Computed values

## Bi2Sb2S3Se3 (space group Cm)
PET-OMAD-S+D3(BJ) (machine-learned potential) results
cell volume per atom: 23.6 Å3/atom